DFT results

compound, symmetry, case, functional, remark, distance between the Ba-O neighbours that the load stretches most (at 27.5% tensile strain) [Å], distance between the Ba-O neighbours that the load stretches most (at 30% tensile strain) [Å], distance between the Ba-O neighbours that the load stretches most (at 32.5% tensile strain) [Å], distance between the Ba-O neighbours that the load stretches most (at 35% tensile strain) [Å], distance between the Ba-O neighbours that the load stretches most (at 37.5% tensile strain) [Å], distance between the Ba-O neighbours that the load stretches most (at 40% tensile strain) [Å]
barium metatitanate, P4mm, "tetragonal perovskite structure, in tension along [110], other stresses relaxed", r²SCAN, "in r2SCAN the structure is unstable, or nearly so, even before it's strained", 3.581, 3.651, 3.721, 3.791, 3.861, 3.932